DFT results

According to a mean-field microkinetic model on r2SCAN+rVV10//rev-vdW-DF2 (worse than guessing on published processes), the NbSi2 film grown by thermal ALD from successive NbBr5, SiH4 and H2 exposures, in that order, on Si-terminated NbSi2(10-12) (doses: 10 Pa for 2 s then 100 Pa for 10 s then 100 Pa for 10 s, with 5 s purges) (remark: this model missed its lab check; some by-products' volatility is assumed; saturation is unsure, as dense layers rebuild the surface; no growth of NbSi2; that may be false, as this functional puts deposition too far uphill) has a net Nb growth per cycle (100 °C) of 0.00 atoms/nm² and a net Si growth per cycle (100 °C) of -0.012 atoms/nm².